scalar-relativistic r²SCAN predicts that the isolated neutral Rb–Sb diatomic system (most stable electronic state found) has a highest occupied molecular orbital energy at a separation of 2.2 Å of -3.65 eV, a highest occupied molecular orbital energy at a separation of 2.4 Å of -3.39 eV, a highest occupied molecular orbital energy at a separation of 2.6 Å of -3.16 eV, a highest occupied molecular orbital energy at a separation of 2.8 Å of -2.98 eV and a highest occupied molecular orbital energy at a separation of 3 Å of -3.04 eV.

scalar-relativistic r²SCAN gives the isolated neutral Sc–Rb diatomic system (most stable electronic state found) a highest occupied molecular orbital energy at a separation of 0.6 Å of -3.40 eV, a highest occupied molecular orbital energy at a separation of 0.7 Å of -3.50 eV, a highest occupied molecular orbital energy at a separation of 0.8 Å of -3.48 eV, a highest occupied molecular orbital energy at a separation of 0.9 Å of -4.46 eV, a highest occupied molecular orbital energy at a separation of 1 Å of -3.84 eV and a highest occupied molecular orbital energy at a separation of 1.1 Å of -3.83 eV.

scalar-relativistic r²SCAN predicts that an isolated neutral Kr–Kr atom pair (most stable electronic state found) has a highest occupied molecular orbital energy at a separation of 0.7 Å of -3.67 eV, a highest occupied molecular orbital energy at a separation of 0.8 Å of -2.97 eV, a highest occupied molecular orbital energy at a separation of 0.9 Å of -2.31 eV, a highest occupied molecular orbital energy at a separation of 1 Å of -1.70 eV, a highest occupied molecular orbital energy at a separation of 1.1 Å of -2.57 eV and a highest occupied molecular orbital energy at a separation of 1.2 Å of -2.09 eV.

scalar-relativistic r²SCAN predicts that the isolated neutral Mg–Hf diatomic system (most stable electronic state found) has a highest occupied molecular orbital energy at a separation of 1.2 Å of -3.32 eV, a highest occupied molecular orbital energy at a separation of 1.3 Å of -3.05 eV, a highest occupied molecular orbital energy at a separation of 1.4 Å of -3.61 eV, a highest occupied molecular orbital energy at a separation of 1.5 Å of -3.29 eV, a highest occupied molecular orbital energy at a separation of 1.6 Å of -3.31 eV and a highest occupied molecular orbital energy at a separation of 1.8 Å of -3.76 eV.

scalar-relativistic r²SCAN gives an isolated pair of neutral V and Ta atoms (lowest electronic state found) a highest occupied molecular orbital energy at a separation of 0.7 Å of -4.77 eV, a highest occupied molecular orbital energy at a separation of 0.8 Å of -5.86 eV, a highest occupied molecular orbital energy at a separation of 0.9 Å of -5.23 eV, a highest occupied molecular orbital energy at a separation of 1 Å of -4.88 eV, a highest occupied molecular orbital energy at a separation of 1.1 Å of -4.53 eV and a highest occupied molecular orbital energy at a separation of 1.2 Å of -3.56 eV.

scalar-relativistic r²SCAN predicts that the isolated neutral Ni–Rh diatomic system (most stable electronic state found) has a highest occupied molecular orbital energy at a separation of 0.3 Å of -4.06 eV, a highest occupied molecular orbital energy at a separation of 0.35 Å of -5.41 eV, a highest occupied molecular orbital energy at a separation of 0.4 Å of -5.73 eV, a highest occupied molecular orbital energy at a separation of 0.45 Å of -5.50 eV, a highest occupied molecular orbital energy at a separation of 0.5 Å of -4.45 eV and a highest occupied molecular orbital energy at a separation of 0.6 Å of -4.52 eV.

scalar-relativistic r²SCAN predicts that the isolated neutral Cs–Bi diatomic system (most stable electronic state found) has a highest occupied molecular orbital energy at a separation of 2.6 Å of -3.45 eV, a highest occupied molecular orbital energy at a separation of 2.8 Å of -3.06 eV and a highest occupied molecular orbital energy at a separation of 3 Å of -2.87 eV.

scalar-relativistic r²SCAN gives the isolated neutral Ca–Co diatomic system (most stable electronic state found) a highest occupied molecular orbital energy at a separation of 1.8 Å of -3.42 eV and a highest occupied molecular orbital energy at a separation of 2 Å of -3.15 eV.

scalar-relativistic r²SCAN predicts that the isolated neutral Mg–Ge diatomic system (most stable electronic state found) has a highest occupied molecular orbital energy at a separation of 1.1 Å of -5.17 eV, a highest occupied molecular orbital energy at a separation of 1.2 Å of -4.98 eV, a highest occupied molecular orbital energy at a separation of 1.3 Å of -4.78 eV, a highest occupied molecular orbital energy at a separation of 1.4 Å of -4.58 eV, a highest occupied molecular orbital energy at a separation of 1.5 Å of -4.77 eV and a highest occupied molecular orbital energy at a separation of 1.6 Å of -4.82 eV.

scalar-relativistic r²SCAN gives the isolated neutral Se–Sr diatomic system (most stable electronic state found) a highest occupied molecular orbital energy at a separation of 1.3 Å of -2.42 eV, a highest occupied molecular orbital energy at a separation of 1.4 Å of -3.08 eV, a highest occupied molecular orbital energy at a separation of 1.5 Å of -3.06 eV, a highest occupied molecular orbital energy at a separation of 1.6 Å of -3.12 eV, a highest occupied molecular orbital energy at a separation of 1.8 Å of -3.15 eV and a highest occupied molecular orbital energy at a separation of 2 Å of -3.71 eV.

scalar-relativistic r²SCAN gives the isolated neutral Mo–Cs diatomic system (most stable electronic state found) a highest occupied molecular orbital energy at a separation of 2.4 Å of -2.94 eV, a highest occupied molecular orbital energy at a separation of 2.6 Å of -2.75 eV, a highest occupied molecular orbital energy at a separation of 2.8 Å of -2.67 eV and a highest occupied molecular orbital energy at a separation of 3 Å of -2.64 eV.

scalar-relativistic r²SCAN gives an isolated pair of neutral Sb and Os atoms (lowest electronic state found) a highest occupied molecular orbital energy at a separation of 0.4 Å of -5.34 eV, a highest occupied molecular orbital energy at a separation of 0.45 Å of -5.51 eV, a highest occupied molecular orbital energy at a separation of 0.5 Å of -5.68 eV, a highest occupied molecular orbital energy at a separation of 0.6 Å of -3.10 eV, a highest occupied molecular orbital energy at a separation of 0.7 Å of -2.51 eV and a highest occupied molecular orbital energy at a separation of 0.8 Å of -3.21 eV.

scalar-relativistic r²SCAN gives the isolated neutral K–Sn diatomic system (most stable electronic state found) a highest occupied molecular orbital energy at a separation of 0.25 Å of -1.88 eV, a highest occupied molecular orbital energy at a separation of 0.3 Å of -2.79 eV, a highest occupied molecular orbital energy at a separation of 0.35 Å of -2.73 eV, a highest occupied molecular orbital energy at a separation of 0.4 Å of -2.50 eV, a highest occupied molecular orbital energy at a separation of 0.45 Å of -2.29 eV and a highest occupied molecular orbital energy at a separation of 0.5 Å of -3.22 eV.

scalar-relativistic r²SCAN predicts that an isolated pair of neutral Cl and Xe atoms (lowest electronic state found) has a highest occupied molecular orbital energy at a separation of 0.25 Å of -3.21 eV, a highest occupied molecular orbital energy at a separation of 0.3 Å of -3.58 eV, a highest occupied molecular orbital energy at a separation of 0.35 Å of -3.32 eV, a highest occupied molecular orbital energy at a separation of 0.4 Å of -2.93 eV, a highest occupied molecular orbital energy at a separation of 0.45 Å of -2.91 eV and a highest occupied molecular orbital energy at a separation of 0.5 Å of -3.74 eV.

scalar-relativistic r²SCAN gives the isolated neutral Li–Lu diatomic system (most stable electronic state found) a highest occupied molecular orbital energy at a separation of 1.5 Å of -4.15 eV, a highest occupied molecular orbital energy at a separation of 1.6 Å of -4.04 eV, a highest occupied molecular orbital energy at a separation of 1.8 Å of -3.73 eV, a highest occupied molecular orbital energy at a separation of 2 Å of -3.39 eV, a highest occupied molecular orbital energy at a separation of 2.2 Å of -3.11 eV and a highest occupied molecular orbital energy at a separation of 2.4 Å of -2.89 eV.

scalar-relativistic r²SCAN predicts that an isolated neutral Hf–Hf atom pair (most stable electronic state found) has a highest occupied molecular orbital energy at a separation of 0.9 Å of -4.98 eV, a highest occupied molecular orbital energy at a separation of 1 Å of -4.51 eV, a highest occupied molecular orbital energy at a separation of 1.1 Å of -4.35 eV, a highest occupied molecular orbital energy at a separation of 1.2 Å of -3.85 eV, a highest occupied molecular orbital energy at a separation of 1.3 Å of -3.35 eV and a highest occupied molecular orbital energy at a separation of 1.4 Å of -3.44 eV.

scalar-relativistic r²SCAN predicts that the isolated neutral Y–Hg diatomic system (most stable electronic state found) has a highest occupied molecular orbital energy at a separation of 0.8 Å of -3.34 eV, a highest occupied molecular orbital energy at a separation of 0.9 Å of -3.21 eV, a highest occupied molecular orbital energy at a separation of 1 Å of -3.16 eV, a highest occupied molecular orbital energy at a separation of 1.1 Å of -3.12 eV, a highest occupied molecular orbital energy at a separation of 1.2 Å of -3.67 eV and a highest occupied molecular orbital energy at a separation of 1.3 Å of -3.80 eV.

scalar-relativistic r²SCAN predicts that an isolated pair of neutral Sr and Ir atoms (lowest electronic state found) has a highest occupied molecular orbital energy at a separation of 0.8 Å of -2.37 eV, a highest occupied molecular orbital energy at a separation of 0.9 Å of -2.65 eV, a highest occupied molecular orbital energy at a separation of 1 Å of -2.81 eV, a highest occupied molecular orbital energy at a separation of 1.1 Å of -2.91 eV, a highest occupied molecular orbital energy at a separation of 1.2 Å of -2.97 eV and a highest occupied molecular orbital energy at a separation of 1.3 Å of -3.02 eV.

scalar-relativistic r²SCAN predicts that the isolated neutral F–Rb diatomic system (most stable electronic state found) has a highest occupied molecular orbital energy at a separation of 0.45 Å of -4.53 eV, a highest occupied molecular orbital energy at a separation of 0.5 Å of -4.35 eV, a highest occupied molecular orbital energy at a separation of 0.6 Å of -3.89 eV, a highest occupied molecular orbital energy at a separation of 0.7 Å of -3.54 eV, a highest occupied molecular orbital energy at a separation of 0.8 Å of -3.31 eV and a highest occupied molecular orbital energy at a separation of 0.9 Å of -3.17 eV.

scalar-relativistic r²SCAN gives the isolated neutral Fe–As diatomic system (most stable electronic state found) a highest occupied molecular orbital energy at a separation of 2 Å of -5.04 eV.

scalar-relativistic r²SCAN gives the isolated neutral Ar–Au diatomic system (most stable electronic state found) a highest occupied molecular orbital energy at a separation of 0.3 Å of -4.20 eV, a highest occupied molecular orbital energy at a separation of 0.35 Å of -3.88 eV, a highest occupied molecular orbital energy at a separation of 0.4 Å of -3.54 eV, a highest occupied molecular orbital energy at a separation of 0.45 Å of -2.77 eV, a highest occupied molecular orbital energy at a separation of 0.5 Å of -2.19 eV and a highest occupied molecular orbital energy at a separation of 0.6 Å of -1.96 eV.

scalar-relativistic r²SCAN gives an isolated pair of neutral Al and Cs atoms (lowest electronic state found) a highest occupied molecular orbital energy at a separation of 1.2 Å of -3.43 eV, a highest occupied molecular orbital energy at a separation of 1.3 Å of -3.40 eV, a highest occupied molecular orbital energy at a separation of 1.4 Å of -3.40 eV, a highest occupied molecular orbital energy at a separation of 1.5 Å of -3.40 eV, a highest occupied molecular orbital energy at a separation of 1.6 Å of -3.40 eV and a highest occupied molecular orbital energy at a separation of 1.8 Å of -3.34 eV.

scalar-relativistic r²SCAN predicts that the isolated neutral Fe–Nb diatomic system (most stable electronic state found) has a highest occupied molecular orbital energy at a separation of 0.6 Å of -2.91 eV, a highest occupied molecular orbital energy at a separation of 0.7 Å of -3.05 eV, a highest occupied molecular orbital energy at a separation of 0.8 Å of -3.00 eV, a highest occupied molecular orbital energy at a separation of 0.9 Å of -3.13 eV, a highest occupied molecular orbital energy at a separation of 1 Å of -3.26 eV and a highest occupied molecular orbital energy at a separation of 1.1 Å of -3.32 eV.

scalar-relativistic r²SCAN predicts that the isolated neutral Ar–Cs diatomic system (most stable electronic state found) has a highest occupied molecular orbital energy at a separation of 0.25 Å of -3.83 eV, a highest occupied molecular orbital energy at a separation of 0.3 Å of -4.13 eV, a highest occupied molecular orbital energy at a separation of 0.35 Å of -4.00 eV, a highest occupied molecular orbital energy at a separation of 0.4 Å of -3.83 eV, a highest occupied molecular orbital energy at a separation of 0.45 Å of -4.47 eV and a highest occupied molecular orbital energy at a separation of 0.5 Å of -4.02 eV.

scalar-relativistic r²SCAN gives an isolated pair of neutral V and Pb atoms (lowest electronic state found) a highest occupied molecular orbital energy at a separation of 0.3 Å of -2.08 eV, a highest occupied molecular orbital energy at a separation of 0.35 Å of -2.13 eV, a highest occupied molecular orbital energy at a separation of 0.4 Å of -4.04 eV, a highest occupied molecular orbital energy at a separation of 0.45 Å of -4.31 eV, a highest occupied molecular orbital energy at a separation of 0.5 Å of -4.40 eV and a highest occupied molecular orbital energy at a separation of 0.6 Å of -3.93 eV.

scalar-relativistic r²SCAN predicts that the isolated neutral Ni–La diatomic system (most stable electronic state found) has a highest occupied molecular orbital energy at a separation of 0.3 Å of -3.14 eV, a highest occupied molecular orbital energy at a separation of 0.35 Å of -3.23 eV, a highest occupied molecular orbital energy at a separation of 0.4 Å of -2.49 eV, a highest occupied molecular orbital energy at a separation of 0.45 Å of -3.28 eV, a highest occupied molecular orbital energy at a separation of 0.5 Å of -3.52 eV and a highest occupied molecular orbital energy at a separation of 0.6 Å of -1.83 eV.

scalar-relativistic r²SCAN gives the isolated neutral V–Cu diatomic system (most stable electronic state found) a highest occupied molecular orbital energy at a separation of 0.5 Å of -3.92 eV, a highest occupied molecular orbital energy at a separation of 0.6 Å of -2.99 eV, a highest occupied molecular orbital energy at a separation of 0.7 Å of -4.20 eV, a highest occupied molecular orbital energy at a separation of 0.8 Å of -4.22 eV, a highest occupied molecular orbital energy at a separation of 0.9 Å of -4.22 eV and a highest occupied molecular orbital energy at a separation of 1 Å of -4.12 eV.

scalar-relativistic r²SCAN gives the isolated neutral Al–Sn diatomic system (most stable electronic state found) a highest occupied molecular orbital energy at a separation of 2 Å of -4.59 eV, a highest occupied molecular orbital energy at a separation of 2.2 Å of -4.61 eV and a highest occupied molecular orbital energy at a separation of 2.4 Å of -4.76 eV.

scalar-relativistic r²SCAN predicts that the isolated neutral Si–Cu diatomic system (most stable electronic state found) has a highest occupied molecular orbital energy at a separation of 1.8 Å of -4.59 eV and a highest occupied molecular orbital energy at a separation of 2 Å of -4.53 eV.

scalar-relativistic r²SCAN gives the isolated neutral Co–Ge diatomic system (most stable electronic state found) a highest occupied molecular orbital energy at a separation of 0.6 Å of -3.11 eV, a highest occupied molecular orbital energy at a separation of 0.7 Å of -5.96 eV, a highest occupied molecular orbital energy at a separation of 0.8 Å of -5.51 eV, a highest occupied molecular orbital energy at a separation of 0.9 Å of -5.48 eV, a highest occupied molecular orbital energy at a separation of 1 Å of -4.75 eV and a highest occupied molecular orbital energy at a separation of 1.1 Å of -3.82 eV.

scalar-relativistic r²SCAN predicts that the isolated neutral Mg–Re diatomic system (most stable electronic state found) has a highest occupied molecular orbital energy at a separation of 0.6 Å of -4.83 eV, a highest occupied molecular orbital energy at a separation of 0.7 Å of -4.69 eV, a highest occupied molecular orbital energy at a separation of 0.8 Å of -4.16 eV, a highest occupied molecular orbital energy at a separation of 0.9 Å of -3.95 eV, a highest occupied molecular orbital energy at a separation of 1 Å of -3.22 eV and a highest occupied molecular orbital energy at a separation of 1.1 Å of -3.66 eV.

scalar-relativistic r²SCAN gives the isolated neutral Li–Sb diatomic system (most stable electronic state found) a highest occupied molecular orbital energy at a separation of 1.4 Å of -5.22 eV, a highest occupied molecular orbital energy at a separation of 1.5 Å of -5.08 eV, a highest occupied molecular orbital energy at a separation of 1.6 Å of -4.51 eV, a highest occupied molecular orbital energy at a separation of 1.8 Å of -4.19 eV, a highest occupied molecular orbital energy at a separation of 2 Å of -4.00 eV and a highest occupied molecular orbital energy at a separation of 2.2 Å of -4.06 eV.